Calculated properties

| Compound | Symmetry | Theory | Atomic volume [Å³/atom] |
|---|---|---|---|
| PdPb2Zn | Pmm2 | MACE-MPA-0 (machine-learned potential) | 24.1 |